First-principles data

Task: estimate the RPBE-D3//r2SCAN+rVV10 result for HCl adsorbed on bare Si0.5Ge0.5(100), with buckled dimers (p(2×2)) (coverage 0.82 per nm², intact) (remark: the same calculation in r2SCAN+rVV10 missed its lab check; one random arrangement of the alloy; at best metastable, as a reacted form is lower in r2SCAN+rVV10).
Answer: adsorption energy (negative if bound) -0.27 eV

Task: estimate the DD-PBE0 result for chlorine interstitial in low-density a-InGaZnO4 with a density of 5.24 g cm⁻³ (site with chloride when q = -1, Cl–Zn bond lengths 2.31 and 2.36 Å, n-type limit with E_F at the CBM, vs. 1/2 Cl2) (remark: a learned potential made the glass; not checked against measurements; one site in one model).
Answer: formation energy in charge state -1 -2.15 eV